First-principles data

compound; symmetry; system; theory; remark; result
AlPt2; No. 139; -; PBEsol; -; "density of states within about 0.2 eV of the Fermi energy 0.360 states/eV per atom; average vF 8.546 10⁵ m/s; free-carrier plasma energy averaged over all directions 7.465 eV; intraband plasma frequency ωp (E ∥ ab) 7.400 eV; intraband plasma energy for polarisation parallel to the c axis 7.594 eV; ρ × λ (directional average) 8.755 10⁻¹⁶ Ω m²"
Ta3W4Ru; Pmm2; -; HSE06; -; density of states within about 0.2 eV of the Fermi energy 0.570 states/eV per atom
SnZn; No. 187; -; r2SCAN; -; "density of states within about 0.2 eV of the Fermi energy 0.430 states/eV per atom; average vF 13.48 10⁵ m/s; free-carrier plasma energy averaged over all directions 10.40 eV; intraband plasma frequency ωp (E ∥ ab) 10.63 eV; intraband plasma energy for polarisation parallel to the c axis 9.943 eV; ρ × λ (directional average) 6.840 10⁻¹⁶ Ω m²"
InAgCa2; No. 123; -; r2SCAN-L; -; density of states within about 0.2 eV of the Fermi energy 0.649 states/eV per atom
ZnNa3F6; No. 12; -; PBEsol; -; "density of states within about 0.2 eV of the Fermi energy 0.982 states/eV per atom; G_VRH 16.16 GPa; Hill-averaged Young's modulus 43.46 GPa; Poisson's ratio νH in the Hill approximation 0.344; polycrystalline longitudinal elastic wave velocity vl 4.594 km s⁻¹; vt (polycrystal) 2.239 km s⁻¹"
Sc2Co2MnRuGe4; C222; -; r2SCAN; not the ground state; "density of states within about 0.2 eV of the Fermi energy 0.567 states/eV per atom; spin polarization near EF 9.94 %; largest on-site spin moment 3.305 μB"
CoCu2In2; P3m1; at 16 GPa; r2SCAN+rVV10; -; "density of states within about 0.2 eV of the Fermi energy 0.489 states/eV per atom; spin polarization near EF -45.07 %; largest on-site spin moment 1.333 μB"
InGa3PBi3; No. 25; with the lattice vectors of InGa3PSb3; vdW-DF3-opt1; -; density of states within about 0.2 eV of the Fermi energy 0.155 states/eV per atom
2H-TaS2; P63/mmc; -1.5% biaxial strain in the (0001) plane; r2SCAN+D3(BJ); -; "density of states within about 0.2 eV of the Fermi energy 0.726 states/eV per atom; strain energy per atom 7.837 meV atom⁻¹; avg. in-plane stress (+ = tension) -4.460 GPa"
LaYPd2; Fm-3m; on the lattice of LaYAg2; HSE06; -; "density of states within about 0.2 eV of the Fermi energy 0.607 states/eV per atom; average vF 6.124 10⁵ m/s"
PtRu; No. 123; strained +6.75% in shear between [100] and [001]; r2SCAN; -; "density of states within about 0.2 eV of the Fermi energy 1.381 states/eV per atom; average vF 4.824 10⁵ m/s; strain energy per atom 42.56 meV atom⁻¹; shearing stress (τ) 13.85 GPa"
MoTa2Nb; No. 225; with the lattice vectors of NbW2Mo; WC; -; "density of states within about 0.2 eV of the Fermi energy 1.015 states/eV per atom; average vF 6.307 10⁵ m/s"